First-principles data

HSE06 gives a Ni-for-Hf substitution (NiHf) in hafnon (HfSiO₄) (charge -2, spin 1, about C2v symmetry, nucleus: Ni with 6 O at 2.07 to 2.20 Å, part of the defect and with the most spin) (remark: transition-metal guests' couplings missed their lab check; much of the isotropic part may be the PAW potential's error; the orbital term is left out, and may be large) a principal ⁶¹Ni hyperfine value (smallest in size) of 61.8 MHz, a principal ⁶¹Ni hyperfine value (middle in size) of 69.5 MHz, a principal ⁶¹Ni hyperfine value (largest in size) of 80.4 MHz and a core-polarization part of the isotropic ⁶¹Ni hyperfine coupling of 90.9 MHz.